Computed values

Formula & Space group & System & Theory & Remark & Result \\
\hline
Zr3N2S & P63/mmc & - & OFR2 & doubtful: it includes the strain energy of another functional's geometry & formation energy from the elements -1.88 eV/atom \\
MoKCs₂BrF₅ & I4mm & (001) in-plane biaxial strain of -1.5% & HSE06 hybrid DFT & - & lowest zone-center optical phonon frequency (negative if imaginary) 52.26 1/cm \\
Cd₂SiTe₄ & I-42m & - & GGA-PBEsol & doubtful & CBM effective mass 0.16 m0 \\
Au₂AsPO₈ & C2 & - & GGA-PBEsol & - & ε(0) 6.1 \\
strontium nickel gallium germanide SrNiGaGe₂ & I4mm & - & HSE06 hybrid DFT & - & calculated Eg 0.00 eV \\
intermetallic VPd₂Pt & P4/mmm & (100) biaxial strain, ε∥ = -2.4%, ε⊥ = 0 & r2SCAN meta-GGA & - & net spin moment 0.33 μB per atom \\
intermetallic Mo₂Cr₃Fe & R-3m & P = 8 GPa & DFT-LDA & - & density of states N(E) averaged over approximately EF ± 0.2 eV 1.370 states/eV per atom \\
yttrium aluminum indium nitride Y₃Al₂InN₆ & C2/m & - & HSE06 hybrid DFT & without LO-TO splitting & highest-frequency Γ mode without LO–TO splitting 698 1/cm \\
HfZr3O8 & P2/m & - & r²SCAN+D3(BJ) & doubtful & CBM effective mass 0.86 m0 \\
WPd3 & I4/mmm & -1% uniaxial strain along [110] & GGA-PBEsol & without LO-TO splitting & highest-frequency Γ mode without LO–TO splitting 242 1/cm \\
C15 Pt₂Na & - & - & MS-PBEl & - & formation energy from the elements -0.34 eV/atom \\
Al6Si5 & R-3c & -0.8% biaxial strain in the (0001) plane & WC & - & average volume per atom 18.9 A^3/atom \\
NbTiRuC & P-6m2 & - & HSEsol & - & density of states N(E) averaged over approximately EF ± 0.2 eV 0.430 states/eV per atom \\
silver zinc vanadium oxide AgZnVO₄ & I-4 & (100) in-plane biaxial strain of -0.8% & r2SCAN meta-GGA & - & lowest zone-center optical phonon frequency (negative if imaginary) 64.81 1/cm \\
intermetallic PdCuGa₂ & P4/mmm & at the lattice parameters of PdCuAl₂ & SCAN+rVV10 & doubtful & average electron speed at the Fermi level 11.54 10⁵ m/s \\
K2Pb2S3 & C2/m & - & GGA-PBEsol & - & formation energy from the elements -0.77 eV/atom \\
Li2AlBSe4 & I-4 & - & HSE06 hybrid DFT & - & calculated Eg 3.47 eV \\
LaCaCu2Ga2 & P-3m1 & - & r2SCAN meta-GGA & - & bulk resistivity × MFP, c direction 17.87 10⁻¹⁶ Ω m² \\
BiCd₃ClI₂ & Pm & - & r2SCAN meta-GGA & - & directionally averaged hole effective mass (harmonic mean) 0.126 m0 \\
strontium pyrovanadate & C2/m & - & GGA-PBEsol & - & formation energy from the elements -2.83 eV/atom \\
Ga₂InAsSb₂ & P3m1 & - & DFT-LDA & - & lowest zone-center optical phonon frequency (negative if imaginary) 34.92 1/cm \\
Rb₂HOBr & P2₁/m & - & r²SCAN+D3(BJ)-ATM & - & average volume per atom 25.8 A^3/atom \\
Co3Al2Ge2 & Immm & - & PET-OMat-S (machine-learned potential) & - & bulk modulus K 146 GPa \\
sodium iridium sulfide NaIrS₂ & R-3m & - & SCAN+rVV10 & - & average volume per atom 17.2 A^3/atom \\